compound; symmetry; method; E_f [eV atom⁻¹]
BiGe3Pd4Sr2; #115; r²SCAN; -0.7
Co7Hf; #123; r²SCAN; 0.0
H2MnO8Se2; #14; r2SCAN+U; -1.1
CoCs3F9Zn2; #166; r2SCAN+U; -2.7
AuCaLaPt; #38; r²SCAN; -1.0
Sr2Pd4Ga3Bi; P-4m2; r²SCAN; -0.7
CaPd4Pt2; #139; r²SCAN; -0.4
Br4Fr2NpO2; #14; r2SCAN+rVV10; -2.2